InGa2AlAs4 in P-42m | DFT (r2SCAN) | V/N 24 Å^3/atom
VPdNi2Ge2 in P4mm, under 10 GPa | r2SCAN+SOC | V/N 13 Å^3/atom
Sc6TaSbO2 in Fm-3m | DFT (LDA) | V/N 16 Å^3/atom
MgScNO in Pmma | SevenNet-0 (machine-learned potential) | V/N 13 Å^3/atom
ordered Ga0.75Al0.25N in R3m | r2SCAN+D3(BJ) | V/N 11 Å^3/atom
V2Ni in Fmmm | optB86b-vdW | V/N 12 Å^3/atom
CaLa2Te3 in P-3m1 | DFT (r2SCAN) | V/N 34 Å^3/atom
Hf2RuAu in Fm-3m | r2SCAN+D3(BJ)+SOC | V/N 18 Å^3/atom